At the SevenNet-l3i5 (machine-learned potential) level, orthorhombic SrCa3Zr2S4Te4 [Amm2, orthorhombic] shows a formation energy of -1.53 eV per atom.

According to PET-OMAD-S (machine-learned potential), Y3Rh2PdIn3 [P-62m] has a formation energy of -0.79 eV per atom.

According to DFT-r2SCAN, rhombohedral Zr3PO [R-3, rhombohedral] (R-3 order with 62% unlike pairs) has a formation energy of -1.61 eV per atom.

According to DFT-r2SCAN, MgHgGe2As4 [I-4] has a formation energy of -0.19 eV per atom.

At the BLYP level, monoclinic NbPd [P2/m, monoclinic] (remark: doubtful: it includes the strain energy of another functional's geometry) shows a formation energy of -0.25 eV per atom.

According to PET-OMat-S (machine-learned potential), rhombohedral KHfTe2 [R3m, rhombohedral] has a formation energy of -0.88 eV per atom.

At the rSCAN level, V3SnO8 [P2] (remark: doubtful: it includes the strain energy of another functional's geometry) shows a formation energy of -2.44 eV per atom.

According to DFT-PBEsol, trigonal Ni3Cu6Sn2Bi [P3m1, trigonal] has a formation energy of 0.06 eV per atom.

According to DFT-r2SCAN, monoclinic AuCuIn2Se2Te2 [C2, monoclinic] has a formation energy of -0.39 eV per atom.

According to DFT-PBEsol, Rb3Cl2Br [P-3m1] has a formation energy of -1.94 eV per atom.

At the DFT (LDA) level, monoclinic TaNb2Mo8 [C2/m, monoclinic] (remark: doubtful: it includes the strain energy of another functional's geometry) shows a formation energy of -0.09 eV per atom.

According to r2SCAN+rVV10, trigonal BaTiAs2O8 [P-3, trigonal] (remark: doubtful: it includes the strain energy of another functional's geometry) has a formation energy of -2.33 eV per atom.

At the MACE-MPA-0 (machine-learned potential) level, UNiSb [P63/mmc] shows a formation energy of -0.27 eV per atom.

According to DFT-r2SCAN, orthorhombic ordered PbS0.6Se0.4 [Immm, orthorhombic] (remark: doubtful: it includes the strain energy of another functional's geometry) has a formation energy of -0.67 eV per atom.

According to DFT-PBEsol, monoclinic tristrontium tungstate [C2/m, monoclinic] has a formation energy of -2.82 eV per atom.

At the AM05 level, In5P4Sb [R3m] (remark: doubtful: it includes the strain energy of another functional's geometry) shows a formation energy of -0.16 eV per atom.

At the DFT-PBEsol level, trigonal Zn2Pb3SnS6 [P3m1, trigonal] shows a formation energy of -0.47 eV per atom.

According to DFT-PBEsol, cubic Sr2NbIrO6 [Fm-3m, cubic] has a formation energy of -2.45 eV per atom.

At the SevenNet-l3i5 (machine-learned potential) level, rhombohedral YCuF6 [R-3, rhombohedral] shows a formation energy of -2.73 eV per atom.

According to WC, monoclinic Na2AgBi3ZrS8 [C2/m, monoclinic] (remark: doubtful: it includes the strain energy of another functional's geometry) has a formation energy of -0.86 eV per atom.

According to DFT-r2SCAN, SiMnSe4 [C2/m] (remark: doubtful: it includes the strain energy of another functional's geometry) has a formation energy of -0.53 eV per atom.

At the DFT-PBEsol level, HfNbCGe [P-3m1] shows a formation energy of -0.77 eV per atom.

At the rVV10 level, monoclinic Mo4ReS9Te [Cm, monoclinic] shows a formation energy of -0.76 eV per atom.

According to PET-OMAD-S (machine-learned potential), rhombohedral PbZn4Te5 [R-3m, rhombohedral] has a formation energy of -0.20 eV per atom.